HSE06-D3(BJ)//r2SCAN+rVV10 predicts that the reaction O-AlMeCl* + N2O → O-AlCl(OMe)* + N2 (oxidant's insertion; following O-H* + AlMe2Cl → O-AlMeCl* + CH4; the grafted Al is bonded to one O and two OH of the surface) on α-Al2O3(0001) hydroxylated to 15.3 bridging OH/nm² (periodic cell with a 1.37 nm² cross section) (remark: not checked against measurements) has an activation barrier (from the adsorbed state) of 2.00 eV, a transition-state energy (relative to the separated reactants) of 1.64 eV, a reverse barrier (from the adsorbed products) of 5.38 eV and an overall barrier (largest rise from any state to a later one, desorption included) of 2.00 eV.

RPBE//r2SCAN+rVV10 gives the reaction Sn-O-H* + SiH(NMe2)3 → Sn-O-SiH(NMe2)2* + HNMe2 (next cycle's ligand exchange; following O-H* + SnCl4 → O-SnCl3* + HCl and then O-SnCl3* + H2O → O-SnCl2(OH)* + HCl and then O-SnCl2(OH)* + H2O → O-SnCl(OH)2* + HCl and then O-SnCl(OH)2* + H2O → O-Sn(OH)3* + HCl; the grafted Sn is bonded to one O and one OH of the surface) on α-cristobalite SiO2(101) with a single-silanol density of 4.9 nm⁻² (periodic cell with a 1.63 nm² cross section) (remark: r2SCAN+rVV10 missed its lab check on barriers; a lower path may exist; the barrier may be largely the molecule's release from another site; the starting surface has a lower form) an activation barrier (from the adsorbed state) of 0.79 eV, a transition-state energy (relative to the separated reactants) of 1.11 eV, a reverse barrier (from the adsorbed products) of 1.57 eV and an overall barrier (largest rise from any state to a later one, desorption included) of 1.11 eV.